Calculated properties

Calculations on monoclinic Rb4PdPtC4 (C2/m, No. 12) with PET-OMat-S+D3(BJ) (machine-learned potential) yield a volume of 26.1 Å³ per atom.